DFT results

| formula | case | method | remark | binding energy E_b of the carbon 1s level with respect to the Fermi energy after calibration to one experimental line [eV] |
|---|---|---|---|---|
| bare (0001)-oriented ruthenium surface | C atom (in C2H5; bonded to 3 H and C; one of 2 alike) of the adsorbed product of the step ZnEt* → Zn* + Et* (earlier: ZnEt2 dissociates at its bond to Et), θ = 0.99 nm⁻² | RPBE ΔSCF on r2SCAN+rVV10 geometries | its lab check passed, but had no case like this; the product may have lower forms | 284.67 |